DFT results

YRh3B2 in P6/mmm, (11-21) surface, ending in half a plane of Rh over YRh2B2 by r²SCAN => tensile surface stress averaged over directions 2.4 N/m
YAG (Al5O12Y3), Y self-interstitial by r2SCAN with HSE06 band edges => transition level above valence band (+3/+2) 4.75 eV, transition level below conduction band (+3/+2) 1.50 eV
La6P2SbSe3(001) slab in C2/m, No. 12, outermost layer half a layer of Sb, subsurface La by r2SCAN+rVV10 => outer atoms move out from slab middle (Sb) 0.17 Å
Ba3Lu4O9 in R3, O vacancy, site 9b at 0.0 0.54 0.58, in the growth that favours it most by r2SCAN with HSE06 band edges (remark: further charges may be stable) => formation energy with Fermi level in mid gap -1.05 eV
YMgAlIn (In fraction 0.524) in P-62m, No. 189, substitutionally disordered alloy by r²SCAN => volume 24.6 Å³ per atom
AgCu2TaSe4 in P-42m, (100) surface, ending in half a plane of Cu over 2 Se, from the bulk band edges by HSE => electron affinity 2.75 eV
AlNiPd4(001) slab in Cmmm, No. 65, outermost layer Pd2Al, subsurface NiPd2 by r²SCAN => work function 4.71 eV
Ho6Ni2Sn in Immm, (100) surface, ending in Ho over Ho and Ho2Ni2Sn by r²SCAN => outer atoms move out from slab middle (Ho) -0.34 Å
L12 Fe3Ga, Ir at infinite dilution by r²SCAN (remark: it replaces Fe) => heat of solution at saturation 0.22 eV, change of volume 5.2 Å³ per solute atom, solute moment 0.5 μB
Cl7TeZr3 in P3m1, No. 156 by r2SCAN+rVV10 => calculated least direct gap 0.77 eV, calculated band gap with spin-orbit coupling 0.64 eV
As3Sr2Zn2 in C2/m, No. 12, Si incorporated on the As sublattice, site 4i at 0.11 0 0.96, in the growth that favours it most by r2SCAN with HSE06 band edges => formation energy with Fermi level at valence band top (charge 0) 2.08 eV, formation energy with Fermi level at valence band top (charge -1) 2.09 eV
baddeleyite (O2Zr), complex formed by Sc incorporated on the Zr sublattice and Al incorporated on the Zr sublattice by PBE0 => binding energy (positive if they attract) (Al_Zr(-1) + Sc_Zr(-1) → Al_Zr–Sc_Zr(-2)) -0.08 eV
Be2GeO7Y2(201) slab in P-421m, No. 113, outermost layer half a layer of O, subsurface half a layer of O and O, from the bulk band edges by HSE => ionization potential 7.68 eV
As4CdGe2Mg(101) slab in I-4, No. 82, outermost layer half a layer of As, subsurface Cd, from the bulk band edges by HSE => ionization potential 4.88 eV
AsInS3(103) slab in Pnma, No. 62, outermost layer S, subsurface As, S, 2 S, InS2 and As, from the bulk band edges by HSE => ionization potential 6.29 eV
orthorhombic GeN2Zn in Pna21, No. 33, Al incorporated on the Zn sublattice, in equilibrium with the phases into which the crystal would decompose by r2SCAN with HSE06 band edges => formation energy with Fermi level in mid gap -0.10 eV
BaCu2S4Sn in P3121, No. 152, Cu antisite on the Sn site by r2SCAN with HSE06 band edges (remark: further charges may be stable) => unpaired electrons (charge 0) 1, unpaired electrons (charge -2) 1
h-BN in P63/mmc, No. 194, complex formed by Mg incorporated on the B sublattice and a B antisite on the N site by PBE0 (remark: B_N–Mg_B(-3) has rearranged away from the named sites; B_N–Mg_B(-3) may not be converged) => binding energy (positive if they attract) (B_N(-2) + Mg_B(-1) → B_N–Mg_B(-3)) 0.10 eV
BaZr0.905Ti0.095O3 in Pm-3m, No. 221, substitutionally disordered alloy by r²SCAN => mixing energy 2.2 meV/atom, interaction parameter 0.127 eV per shared site, density 6.17 g/cm³, volume above Vegard's law 0.0 %
As4BeMgSn2 in I-4, No. 82, As monovacancy by r2SCAN+rVV10 with HSE06 band edges => transition level above valence band (+1/0) 0.15 eV, transition level below conduction band (+1/0) 1.12 eV, transition level above valence band (0/-1) 0.49 eV, transition level below conduction band (0/-1) 0.78 eV
ordered Hg0.25Zn0.75Te(010) slab in Pmn21, No. 31, outermost layer Zn2Te2, subsurface Te, from the bulk band edges by HSE => electron affinity 3.89 eV
Fe5Ge in P-3m1, (0001) surface, ending in half a plane of Ge over Fe by r²SCAN => work function 4.59 eV
Y5Mg24 in I-43m, (110) surface, ending in 2 Mg over YMg2 by r²SCAN => surface energy 0.85 J/m²
LaLu0.25Rh0.75O3 in Pnma, random alloy by r²SCAN => mixing energy 9.7 meV/atom, interaction parameter 0.258 eV per shared site, density 7.86 g/cm³, volume above Vegard's law -0.2 %
4H-CSi, complex formed by a C antisite on the Si site and As incorporated on the Si sublattice by r²SCAN (remark: at or just beyond a band edge in HSE06) => transition level above valence band (+1/-1) 2.69 eV
LaLu0.375Sc0.625O3 in Pnma, No. 62, substitutionally disordered alloy by HSE => calculated band gap 5.91 eV
Se2TeY2 in Immm, No. 71, hole self-trapping by r2SCAN+rVV10 => trapping energy 0.01 eV, level above valence band 0.40 eV, distortion energy 0.39 eV, hopping barrier 0.01 eV
GaN, complex formed by Sc incorporated on the Ga sublattice and Mn incorporated on the Ga sublattice by HSE => transition level above valence band (+2/+1) 0.44 eV, transition level below conduction band (+2/+1) 2.76 eV, transition level above valence band (+1/0) 0.87 eV, transition level below conduction band (+1/0) 2.33 eV, transition level above valence band (0/-1) 1.67 eV, transition level below conduction band (0/-1) 1.53 eV
BiO3Y in R3c, No. 161, Bi antisite on the Y site by r2SCAN with HSE06 band edges (remark: further charges may be stable) => emission width at 300 K (electron capture at charge +2) 0.73 eV
LiAsSe2 in Cc, Se vacancy, site 4a at 0.01 0.26 0.52, in the growth that favours it most by r2SCAN with HSE06 band edges (remark: further charges may be stable) => formation energy with Fermi level at valence band top (charge +2) -0.18 eV, formation energy with Fermi level at valence band top (charge +1) 0.32 eV, formation energy with Fermi level at valence band top (charge 0) 1.45 eV
Ba2O3Zn in C2/c, No. 15, neutral Zn monovacancy, Zn-rich by r²SCAN => change of net moment 0.0 μB
BLa3N2O3 in Pnma, No. 62, Be incorporated on the B sublattice by r2SCAN with HSE06 band edges => unpaired electrons (charge 0) 1, unpaired electrons (charge -1) 0.00